First-principles data

YScTe₃ (P2/m) by r²SCAN+rVV10 → density 5.35 g/cm^3, energy relative to the most stable decomposition products 11 meV/atom, cohesive energy Ec 4.77 eV per atom
Mn6Ni5Cu25 (P4/mmm) by r2SCAN → density 8.70 g/cm^3, energy relative to the most stable decomposition products 36 meV/atom, cohesive energy Ec 3.94 eV per atom, density of states at the Fermi level 0.40 per eV per atom
YBC (Cmcm) by r²SCAN+rVV10 → density 4.79 g/cm^3, energy relative to the most stable decomposition products 52 meV/atom, cohesive energy Ec 6.69 eV per atom, density of states at the Fermi level 0.18 per eV per atom
ZrC2O5 (P-1) by HSE06+D3 → density 3.07 g/cm^3
MgGa₄O₂ (C2/m), no spin by r2SCAN → density 5.11 g/cm^3, cohesive energy Ec 3.79 eV per atom, density of states at the Fermi level 0.151 per eV per atom
In₃C₂ (P1̄) by r2SCAN → density 5.93 g/cm^3, cohesive energy Ec 4.46 eV per atom, density of states at the Fermi level 0.28 per eV per atom
LaCoInO₅ (Pbam) by r²SCAN+U → density 6.28 g/cm^3, energy relative to the most stable decomposition products 240 meV/atom
La₂AlO₄ (I4/mmm) by r2SCAN → density 6.85 g/cm^3, energy relative to the most stable decomposition products 105 meV/atom, cohesive energy Ec 6.65 eV per atom, density of states at the Fermi level 0.27 per eV per atom
Ca2RhSi (Cmcm) by r2SCAN → density 3.99 g/cm^3, energy relative to the most stable decomposition products 116 meV/atom, cohesive energy Ec 4.16 eV per atom, density of states at the Fermi level 0.45 per eV per atom
Al₂Se₃ (P2₁/m) by r²SCAN+rVV10 → density 3.69 g/cm^3, cohesive energy Ec 4.04 eV per atom; vs measured: Al2Se3 (defect wurtzite, P63mc): density = 3.91 g/cm³; Al2Se3 (phase not stated): cohesive energy = 3.93 eV per atom (heats of formation)
IrIn2 (Fm-3m) by r2SCAN → density 10.93 g/cm^3, energy relative to the most stable decomposition products -18 meV/atom, density of states at the Fermi level 0.49 per eV per atom
ZnSc2O3(TeO3) (P21/c), no spin by r²SCAN+rVV10 → density 5.09 g/cm^3, cohesive energy Ec 5.56 eV per atom
InTiO₃ (P2₁/c) by r²SCAN+U → density 4.97 g/cm^3, energy relative to the most stable decomposition products 18 meV/atom
Sc₂GeSe₅ (P1̄) by r²SCAN+rVV10 → density 4.55 g/cm^3, energy relative to the most stable decomposition products 17 meV/atom, cohesive energy Ec 4.58 eV per atom
BiIr₂O₇ (P2₁/c) by r²SCAN+rVV10 → density 9.76 g/cm^3, energy relative to the most stable decomposition products 58 meV/atom, cohesive energy Ec 4.67 eV per atom, density of states at the Fermi level 0.35 per eV per atom
LaAuSb2 (P4/nmm) by r²SCAN+rVV10 → density 9.23 g/cm^3, cohesive energy Ec 4.28 eV per atom, density of states at the Fermi level 0.245 per eV per atom
K₂Hg₃Sn₂ (R3̄m) by r²SCAN+rVV10 → density 6.38 g/cm^3, energy relative to the most stable decomposition products 151 meV/atom, cohesive energy Ec 1.70 eV per atom, density of states at the Fermi level 0.27 per eV per atom
CoNiPd₆Si₄ (P6̄2m) by r2SCAN → density 8.92 g/cm^3, energy relative to the most stable decomposition products 53 meV/atom, cohesive energy Ec 4.96 eV per atom, density of states at the Fermi level 0.18 per eV per atom
Fe₃GaO₆ (Pna2₁) by r²SCAN+U → density 5.23 g/cm^3, energy relative to the most stable decomposition products 40 meV/atom
MgFeTe₃ (P2₁), no spin by r²SCAN+rVV10 → density 6.19 g/cm^3, cohesive energy Ec 3.22 eV per atom
Ga2Ge7 (P-3m1) by r2SCAN → density 5.30 g/cm^3, energy relative to the most stable decomposition products 20 meV/atom, cohesive energy Ec 3.63 eV per atom, density of states at the Fermi level 0.05 per eV per atom
Na₂Ti₃N₄ (P3̄m1) by r2SCAN → density 3.74 g/cm^3, energy relative to the most stable decomposition products 46 meV/atom, cohesive energy Ec 5.31 eV per atom, density of states at the Fermi level 0.32 per eV per atom
Zr5FeAu2 (Fmmm) by r2SCAN → density 9.34 g/cm^3, energy relative to the most stable decomposition products 114 meV/atom, cohesive energy Ec 5.27 eV per atom, density of states at the Fermi level 0.95 per eV per atom
TiGeNbTe₄ (P1̄) by r²SCAN+rVV10 → density 6.52 g/cm^3, energy relative to the most stable decomposition products 33 meV/atom, cohesive energy Ec 4.28 eV per atom, density of states at the Fermi level 0.20 per eV per atom